First-principles data

orthorhombic Ba2TiSnO6 (barium titanium tin oxide) (space group Amm2), point defect Sr_Ba, 1-in-6 replacement by r2SCAN+rVV10 => substitution energy E_sub 0.05 eV
cubic Cr6AlP (chromium aluminum phosphide) (space group Pm-3), point defect Cl_P, 1-in-4 replacement by PBEsol => substitution energy E_sub 4.75 eV
orthorhombic cadmium metastannate (CdSnO3) (space group Pnma), (100) surface, 11.2 Å thin film by OFR2 => EA 5.16 eV
triclinic Fe-Co-Ni compound Fe10CoNi (space group P-1) by HISS => magnetic moment per atom 2.61 Bohr magnetons per atom
tetragonal Ir-Rh-Ni-Al compound IrRh2Ni2Al5(110) slab (space group P4/mmm), 8.3 Å thin film by r2SCAN => D(E) averaged from about 0.2 eV below to about 0.2 eV above E_F 0.428 states/eV per atom
Cd3Se2Te (space group Cc), (010) surface, 11.4 Å film by HISS => calculated energy band gap 2.25 eV
Mo2AsP (space group Pmc21) by MACE-MPA-0 (machine-learned potential) => ΔE_f -0.41 eV/atom
tetragonal Ir-Rh compound IrRh4(110) slab (space group I4/m), 12.7 Å thin film by PBEsol => specific surface energy 3.03 J m-2
BaBi2F12 (space group P-1), neutral F vacancy (site 5 of 6), 30-atom cell by r2SCAN+D3(BJ) => largest atomic shift in the host crystal 2.434 angstrom
Zr3Co3Zn2Hg (space group Amm2) by PBEsol => mixing energy relative to ZrCoZn and ZrCoHg in the P-62m structure -9.703 meV per atom, ν_H 0.357, longitudinal acoustic velocity (polycrystalline average) 4.770 km/s, v_t (polycrystal) 2.247 km/s, Debye temperature from elastic constants 301.7 K
Mg-Zn-Ga compound Mg4ZnGa, (110) slab, ~12 Å thick, outermost Ga replaced by In by WC => calculated energy band gap 0.00 eV
trigonal Sr-Mg-Au-Ga compound Sr3Mg2Au4Ga2 (space group P-3m1) by r2SCAN => unit-cell edge length a 4.501 angstrom, unit-cell edge length c 16.09 angstrom